Simulation summary

r²SCAN molecular dynamics gives the recoil ejection of H from the surface of pristine Mo(110) after an uptake of 3.6 H atoms nm⁻² (kick along the outward normal to the H atom, which has 3 H-Mo bonds to the surface and is outermost, 0.84 nm² cell at 0 K, one trajectory after a recoil of 3.306 eV) a F_restoring on H at t = 2.19 fs of 1.61 eV/Å, a F_restoring on H at t = 4.71 fs of 1.95 eV/Å, a F_restoring on H at t = 7.39 fs of 1.71 eV/Å, a F_restoring on H at t = 11.99 fs of 0.68 eV/Å and a F_restoring on H at t = 18.72 fs of 0.28 eV/Å.
r2SCAN meta-GGA predicts that an O atom (bonded to 3 Ga; 3.84 Å from the defect) at an O vacancy holding one H (charge -1; as H on metal; the missing O was bonded to 1 In and 2 Ga; nearest metals Ga at 1.6 Å, In at 1.7 Å, Ga at 2.2 Å, Ga at 3.3 Å and In at 3.4 Å) in indium gallium oxide (amorphous, 1 In per 5 Ga) (remark: such values missed their lab check; a learned potential made the glass; metals trap two of the electrons, and in HSE06 such forms are almost never as stable as charge +1; includes a lasting rearrangement of the glass) has an oxygen-17 quadrupolar coupling C_Q of 6.54 MHz and an EFG asymmetry parameter η of 0.37.
PBE0-D3(BJ) on r²SCAN+rVV10 geometries gives one Ar atom in Y₂Si₂O₇ in the amorphous state (at one cell's lowest site, centred 2.46 Å from the nearest atom of the undisturbed glass, closest contact Ar to O 2.72 Å) (remark: not checked against measurements; a learned potential made the glass; bonds of the glass change) an insertion energy (from the gas phase, negative when bound) of 0.72 eV.
PBEsol on r²SCAN+rVV10 geometries gives an MFM capacitor at V = 0 (film: Pca21 Hf₀.₅Zr₀.₅O₂ (001), both electrodes: W (110)) (8 cation planes thick, ordered alloy, bcc W strained to fit the film, single domain, polarization counted from cubic fluorite, with Si in place of all the outermost cations at its top interface) (remark: not checked against measurements; an interface reacted) a change in mean electron barrier of both interfaces on polarization reversal (Pup − P_down) of -0.51 eV.
r²SCAN+rVV10 with HSE06 band edges gives As_Mg in MgZnSe₂ (magnesium zinc selenide) [P4̄m2] (an ordered alloy) (remark: such peaks were too low in GaN) a free-to-bound emission peak (radiative hole capture, initial q = 0) of 0.99 eV.
HISS predicts that H interstitial near the Al₂O₃–Ge(001) interface (6.8 Å into the Ge from interface 2, the lower (001) face of Ge against Al2O3, bonded to 2 Ge at charge +1, bonded to 1 Ge at charge -1, Fermi level at the VBM of Ge, against H2 molecules) (remark: one site in one model; not checked against measurements) has a formation energy, charge state +1 of 1.09 eV and a formation energy, charge state -1 of 2.26 eV.
transition-state theory on rev-vdW-DF2//r²SCAN+rVV10 gives the reaction AsH2C(CH3)3(g) + CH3* → AsHC(CH3)3* + CH4(g) (exchange with a surface group; the molecule's H atom bonds to the surface group's C atom, and the rest of the molecule stays on the surface) at a surface In atom on otherwise clean InSb(110) surface (a neighbouring Sb bears H, 1.80 nm² cell) (remark: not checked against measurements) a log k (base 10, s⁻¹) referenced to the adsorbed state, T = 300 °C of 3.7, a log k (base 10, s⁻¹) referenced to the adsorbed state, T = 400 °C of 5.0 and a log k (base 10, s⁻¹) referenced to the adsorbed state, T = 500 °C of 5.9.
rev-vdW-DF2 gives the Hf(NH)Br₄ adsorbate on the Hf/N-terminated HfN(100) facet (remark: this method missed its lab check) a formation energy relative to Hf(s), HBr(g), NH₃(g) and H₂(g) of -11.06 eV.
r2SCAN meta-GGA gives an N dangling bond (backed by two Si and one Ga) near the interface of Si₃N₄ on the polar faces of Al₀.₂₅Ga₀.₇₅N (1.5 Å into the amorphous Si3N4 from interface 1, the metal face, (0001), of Al0.25Ga0.75N against Si3N4, total charge 0, reaction: N-H → bare N + H on a nearby anion) (remark: one path at one site in one model; not checked against measurements) an Ea (forward) of 0.35 eV, a back-reaction barrier, Eb,rev of 0.25 eV and a ΔE = E_final − E_initial of 0.10 eV.
HSE06-D3(BJ)//r²SCAN+rVV10 predicts that the ligand transfer O* + MoF6 → O-MoF5* + F*, which hands F to a top Hf atom (originally bonded to 5 O) on uncovered amorphous HfO₂ surface (1.19 nm² cell) (remark: not checked against measurements; one patch of a glass that a learned potential made) has a pre-reaction adsorption energy, negative for a bound state of -2.90 eV, an energy of reaction, separated reactants to product of -3.34 eV and an E_rxn at the lowest-energy site found, separated reactants → product of -3.59 eV.
LAK on r²SCAN geometries gives an In atom (neighbours O at 2.02, 2.07, 2.08 and 2.18 Å; nearest metal Ga at 2.98 Å; 1.85 Å from the defect) at an O vacancy with one H 4.1 Å away (charge 0; as H on metal; the missing O was bonded to 2 In, 1 Ga and 1 Zn; the metals nearest to the vacant site are In at 1.9 Å, In at 2.1 Å, Zn at 2.2 Å, Ga at 3.3 Å and Ga at 3.4 Å) in amorphous InGaZnO4 (remark: a learned potential made the glass; it may ionize in a larger cell; this form is never the stable one in HSE06) a local s spin magnetization inside the PAW sphere of 0.011 electrons, a p spin population ρp inside the atom's PAW sphere of 0.016 electrons and a d-projected spin population within the atomic PAW sphere of 0.012 electrons.
r²SCAN+rVV10 predicts that the band of the Si-B stretch of BH2 bonded to Si (one mode per cell) at the reacting site after the step BH3(g) → BH2* + H* (at the two atoms of one dimer (bare Si and bare Si)) on clean Si0.5Ge0.5(001)-2×1 (2.5 nm² cell) (remark: the product may have lower forms) has a band position (harmonic approximation) of 693 cm-1 and a harmonic freq. (deuterated, H → D) of 637 cm-1.